DFT results

Calculations on ScGaN2 (space group R-3m) (on the lattice of ScAlN2) with GGA-PBEsol yield a lowest zone-centre optic mode frequency (negative when imaginary) of 157.4 cm-1 and an average ε∞ of 8.753.
Calculations on Sr2Co2SnO7 (space group P-421m) with PBE+U yield a cell volume per atom of 15.9 Å³/atom.
With PET-OMAD-S (machine-learned potential), we obtain for the nickel gold oxide NiAu2O4 (space group I41/a) a Voigt–Reuss–Hill shear modulus of 53.35 GPa, a modulus of elasticity (Hill average) of 143.1 GPa, a second-order elastic constant C11 of 279.6 GPa, a second-order elastic constant C12 of 108.0 GPa, a second-order elastic constant C13 of 99.44 GPa and a second-order elastic constant C33 of 199.7 GPa.
With GFN1-xTB (tight binding), we obtain for As2In7P5 (space group R3m) (-2.4% axial strain in the [0001] direction) a strain energy of 3.684 meV per atom and an axial stress under uniaxial loading (tensile positive) of -1.790 GPa.
With GGA-PBEsol, we obtain for MgPbBi2 (space group P4/mmm) (+1.2% biaxial strain in the (001) plane) (remark: doubtful) a strain energy of 1.501 meV per atom.
With GGA-PBE, we obtain for ScMnNiGa2 (space group P4/nmm) a heat of formation of -0.36 eV per atom.
Calculations on YInGaN3 (space group C2/m) with MACE-MPA-0 (machine-learned potential) yield a cell volume per atom of 12.7 Å³/atom.
Calculations on CuAu-ordered AlGaN2 with GGA-PBE yield a bulk modulus of 182 GPa.